Formula; System; Theory; Remark; Polar displacement in the film's middle as a share of the bulk's (along the bulk's direction) [%]; Polar displacement of the cations relative to the anions in the film's middle (in-plane magnitude) [Å]; Polar displacement of the cations relative to the anions in the film's middle (toward the positive face) [Å]
a free-standing (111) film of 5 cation layers cut from polar orthorhombic (Pca21) HfO2; polar axis c, with 1 HF taken up on each face per 45 Å² cell; r²SCAN+rVV10; not checked against measurements; 73; 0.212; 0.066